- monoclinic La6BiSe5 (space group C2/m, No. 12): PET-OMAD-S (machine-learned potential) bulk modulus B0 67 GPa
- tetragonal MnPd2Ga (space group I4/mmm, No. 139): GGA-PBEsol bulk modulus B0 170 GPa
- BaHCl (space group P4/nmm): vdW-DF2 bulk modulus B0 34 GPa
- MnPd2Pt2Zn3 (space group Pmmm): GGA-PBEsol bulk modulus B0 182 GPa
- PtNi2Cu3 (space group P3m1): GGA-PBEsol bulk modulus B0 206 GPa
- RhPt4 (space group I4/m): MACE-MPA-0 (machine-learned potential) bulk modulus B0 247 GPa
- monoclinic CsNaCdO2 (space group C2/c, No. 15): GGA-PBEsol bulk modulus B0 50 GPa
- cubic CaYAuSn (space group F-43m, No. 216): HSE bulk modulus B0 60 GPa
- Hf2C (space group P-3m1): PET-OMat-S (machine-learned potential) bulk modulus B0 144 GPa
- orthorhombic ordered Sr2Al1.5Ga1.5 (space group Amm2, No. 38): GGA-PBEsol bulk modulus B0 38 GPa
- monoclinic Co4Ni2Pt3Cu (space group Cm, No. 8): EAM (force field) bulk modulus B0 196 GPa
- cubic Y2FeGa6 (space group Fm-3m, No. 225): PET-OMat-S (machine-learned potential) bulk modulus B0 79 GPa
- tetragonal LaNi2SnP (space group P4/nmm, No. 129): GGA-PBEsol bulk modulus B0 118 GPa
- tetragonal ordered ZrSi0.5Ge0.5O4 (space group I-4m2, No. 119): SOGGA bulk modulus B0 214 GPa
- orthorhombic CaPdAg (space group Imma, No. 74): HSE bulk modulus B0 73 GPa
- orthorhombic ordered Be2Hf0.25Zr0.75 (space group Fmmm, No. 69): GGA-PBEsol bulk modulus B0 126 GPa
- tetragonal YSc2GaC (space group P4/mmm, No. 123): HSE bulk modulus B0 100 GPa
- monoclinic Pb5SnSeS5 (space group Pm, No. 6): PET-OMat-S (machine-learned potential) bulk modulus B0 43 GPa
- tetragonal ordered NaIn0.5Ga0.5Se2 (space group I-4, No. 82): PET-OMat-S (machine-learned potential) bulk modulus B0 27 GPa
- tetragonal Ni2AuCu (space group I-4m2, No. 119): GGA-PBEsol bulk modulus B0 198 GPa
- tetragonal BeCu2Cl4 (space group I-42m, No. 121): PET-OMAD-S (machine-learned potential) bulk modulus B0 34 GPa
- monoclinic BeTlCl3 (space group C2/m, No. 12): PET-OMat-S (machine-learned potential) bulk modulus B0 7 GPa
- tetragonal Hg2Mo2Ni3Ir (space group I4mm, No. 107): r²SCAN bulk modulus B0 186 GPa
- tetragonal Ti4NiAg (space group P4/mmm, No. 123): GGA-PBEsol bulk modulus B0 139 GPa